Ba2SrUO6 (barium strontium uranium oxide) (P21/c) by r²SCAN -> elastic constant C44 44.3 GPa, elastic constant C55 42.4 GPa, elastic constant C66 42.0 GPa, elastic constant C15 -0.3 GPa, elastic constant C25 7.0 GPa, elastic constant C35 -7.9 GPa